{"formula": "Ba-Cu compound BaCu3", "sg": "R-3m", "case": "spin-paired calculation", "xc": "r2SCAN", "volume [Å³ per atom]": 22.7}
{"formula": "platinum iridium oxide (PtIr2O6)", "sg": "Pmn21", "xc": "r2SCAN", "density [g/cm³]": 11.69, "energy above competing phases [meV/atom]": 5, "cohesive energy [eV/atom]": 4.94, "states at Fermi level [per eV per atom]": 0.33}
{"formula": "AsGaO5Si", "sg": "P21/c", "xc": "r2SCAN+rVV10", "net moment [μB per atom]": 0.00}
{"formula": "scandium iron palladium antimonide (Sc4FePd3Sb4)", "sg": "P-43m", "xc": "r2SCAN+rVV10", "net moment [μB per atom]": 0.14}
{"formula": "Li-Mn-Ni-Ga compound LiMnNi4Ga2", "sg": "Pmmm", "xc": "r2SCAN", "density [g/cm³]": 7.69, "energy above competing phases [meV/atom]": 88, "cohesive energy [eV/atom]": 3.90, "states at Fermi level [per eV per atom]": 0.39}
{"formula": "Mg2MnRuN4", "sg": "P-1", "xc": "r2SCAN", "largest atomic moment [μB]": 2.58, "lead of parallel spins over the best other order [meV per magnetic atom]": -13.2}
{"formula": "InGaSnGe2Te", "sg": "Pmma", "case": "(100) surface", "xc": "r2SCAN+rVV10", "work function [eV]": 4.28}
{"formula": "manganese tantalum vanadium nitride (MnTa3V8N6)", "sg": "Cm", "xc": "r2SCAN", "largest atomic moment [μB]": 2.99, "magnetisation [T]": 0.00, "size of the spin polarisation at Fermi level [%]": 0.00, "lead of parallel spins over the best other order [meV per magnetic atom]": -36.7}
{"formula": "B6ClCo2F2NO12", "sg": "P3", "xc": "r2SCAN+U+rVV10", "shear modulus [GPa]": 33, "Young's modulus [GPa]": 85}
{"formula": "strontium vanadium oxide (Sr2V2O5)", "sg": "Ama2", "xc": "r2SCAN+U", "shear modulus [GPa]": 61, "Young's modulus [GPa]": 158}
{"formula": "scandium iron germanide (Sc3Fe2Ge3)", "sg": "Cmcm", "xc": "r2SCAN", "density [g/cm³]": 5.65, "energy above competing phases [meV/atom]": 53, "cohesive energy [eV/atom]": 4.75, "states at Fermi level [per eV per atom]": 0.42}
{"formula": "AlIrO3", "sg": "P21/c", "xc": "r2SCAN", "volume [Å³ per atom]": 9.8}
{"formula": "Ca2IN", "sg": "R-3m", "xc": "HSE06", "theoretical least direct gap [eV]": 3.46}
{"formula": "GdCu3O3", "sg": "P2/c", "xc": "r2SCAN", "largest atomic moment [μB]": 6.84, "magnetisation [T]": 0.00, "lead of parallel spins over the best other order [meV per magnetic atom]": -5}
{"formula": "titanium chromium cobalt silicide (Ti3CrCo4Si4)", "sg": "Pm", "case": "(10-1) surface", "xc": "PBEsol", "surface energy [J/m²]": 2.49}
{"formula": "As4Ga2MgSi", "sg": "I-42m", "xc": "r2SCAN", "theoretical least direct gap [eV]": 1.19}
{"formula": "sodium manganese chromium oxide (NaMnCrO4)", "sg": "Imma", "xc": "r2SCAN+U", "shear modulus [GPa]": 56, "Young's modulus [GPa]": 150}
{"formula": "gold iridium tungsten selenide (Au2IrWSe6)", "sg": "P63/mcm", "xc": "r2SCAN+rVV10", "volume [Å³ per atom]": 23.0}
{"formula": "As2MnO4", "sg": "P42/mbc", "xc": "r2SCAN", "largest atomic moment [μB]": 4.11, "magnetisation [T]": 0.00, "lead of parallel spins over the best other order [meV per magnetic atom]": -75}
{"formula": "scandium chromium oxide (ScCrO2)", "sg": "P2/c", "xc": "r2SCAN", "bulk modulus [GPa]": 142}
{"formula": "rubidium nitride (RbN)", "sg": "C2/m", "xc": "r2SCAN", "volume [Å³ per atom]": 25.5}
{"formula": "Y-Mn-Al compound YMnAl4", "sg": "F-43m", "xc": "r2SCAN", "density [g/cm³]": 3.79, "energy above competing phases [meV/atom]": 187, "cohesive energy [eV/atom]": 3.86, "states at Fermi level [per eV per atom]": 0.45}
{"formula": "AuRuO2", "sg": "Imm2", "xc": "r2SCAN", "volume [Å³ per atom]": 13.3}
{"formula": "vanadium chromium iron silicide (V2CrFe3Si2)", "sg": "Pn-3m", "xc": "r2SCAN", "density [g/cm³]": 7.00, "energy above competing phases [meV/atom]": 26, "cohesive energy [eV/atom]": 4.85, "states at Fermi level [per eV per atom]": 0.53}
{"formula": "Ni-Pd-In compound NiPd5In2", "sg": "P4/mmm", "case": "double counting: following, kelvin: 600", "xc": "PBEsol+DMFT at 600 K, paramagnetic", "paramagnet's gap by DMFT [eV]": 0.0, "mass enhancement by DMFT": 4.60, "electronic heat capacity coefficient γ by DMFT, per formula unit [mJ/(mol K²)]": 49.2, "paramagnet's largest lasting local moment along one axis by DMFT [μB]": 0.90, "largest instantaneous local moment along one axis by DMFT [μB]": 1.18}
{"formula": "Sr-Ni-Rh compound Sr2NiRh2", "sg": "P-3m1", "xc": "r2SCAN", "energy of formation [eV per atom]": -0.13}
{"formula": "lithium lanthanum vanadium oxide (LiLaV2O6)", "sg": "Cmmm", "xc": "r2SCAN", "volume [Å³ per atom]": 11.1}
{"formula": "CrVO4-type O4PV", "case": "double counting: following, bands: pbesol, kelvin: 600", "xc": "PBEsol+DMFT at 600 K", "share of one kind of magnetic ion in the states at the poorer edge of the gap by DMFT [%]": 88}
{"formula": "MnGa", "sg": "Pmma", "xc": "r2SCAN", "shear modulus [GPa]": 32, "Young's modulus [GPa]": 85}
{"formula": "AuBa2F3MnTe2", "sg": "Cm", "xc": "r2SCAN+rVV10", "density [g/cm³]": 6.22, "cohesive energy [eV/atom]": 4.55, "states at Fermi level [per eV per atom]": 0.102}
{"formula": "MgSi2B12", "sg": "Cmc21", "xc": "r2SCAN", "net moment [μB per atom]": 0.00}
{"formula": "lithium copper vanadium oxide (Li2CuVO4)", "sg": "Imma", "xc": "r2SCAN+U", "density [g/cm³]": 4.41, "energy above competing phases [meV/atom]": 137}